DFT results

A neutral Se monovacancy (site 2 of 5) in Cd₃Zn₃SSe₅ (No. 156) (36 atoms/cell) was studied in mBJ, where its calculated occupied-unoccupied gap equals 1.830 eV.
the Heusler MnPd₂Sn(110) surface (thickness t = 6.7 Å) was studied in DFT (PBEsol), where its net spin moment equals 1.1 μ_B/atom.
The (101̄0) surface plane of Fe-Co compound FeCo₃ (No. 164) (thickness t = 6.4 Å) was studied in HSE06 hybrid DFT, where its work function Φ equals 4.5 eV.
I replacing Te in Pb₃S₂Te (No. 2) (on 1 of 4 sublattice sites) was studied in DFT (PBEsol), where its calculated largest gap near EF equals 0.252 eV and its calculated occupied-unoccupied gap equals 0.000 eV.
Within DFT-LDA, the BeSiSb₂(110) surface (No. 122) (thickness t = 10.2 Å) is found to have an EA of 4.7 eV.
Within DFT (PBEsol), the cesium sodium titanium chloride Cs₂NaTiCl₆ (No. 225) is found to have a cell volume per atom of 27 Å³ per atom.
the PbB₂Se₄(100) surface (No. 97) (thickness t = 7.4 Å) was studied in MACE-MPA-0 (machine-learned potential), where its surface energy σ equals 0.2 J/m².
A neutral H interstitial in BaSrCaFeO₆ (No. 216) (30 atoms/cell) was studied in r2SCAN meta-GGA, where its largest displacement of a host atom equals 0.467 Å.